First-principles data

| Formula | System | Method | Length of the new Mg-O bond in the product [Å] |
|---|---|---|---|
| hydroxylated MgO(111) with 13.1 μ-OH per nm² | reaction O-Mg(C5H5)* + H2O → O-Mg(OH)* + CpH (co-reactant's ligand exchange; following O-H* + MgCp2 → O-Mg(C5H5)* + CpH; the grafted Mg is bonded to one O and two OH of the surface), 0.91 nm² cell | r2SCAN+rVV10 | 1.84 |
| α-cristobalite SiO2(101) with 4.9 single silanols per nm² | reaction O-H* + MgCp2 → O-Mg(C5H5)* + CpH (first ligand exchange), 1.63 nm² cell | r2SCAN+rVV10 | 1.91 |